{"compound": "am-SiO2 with 4.1 F per nm² of surface", "system": "ligand transfer F* + BBr3 → Br* + BFBr2, which hands Br to a top Si atom (originally bonded to 3 O and 1 F), cell area 1.45 nm²", "method": "ωB97M-V//r2SCAN+rVV10 with a CCSD(T) cluster correction", "remark": "not checked against measurements; one patch of a glass that a learned potential made; the surface is metastable, as it has a lower form", "initial-state adsorption energy E_ads (negative values indicate binding) [eV]": -0.54, "ΔE (separated reactants → separated products) [eV]": 0.03, "final-state energy before desorption, relative to the separated reactants [eV]": -0.39, "energy of the desorbed gaseous product relative to its adsorbed state [eV]": 0.42}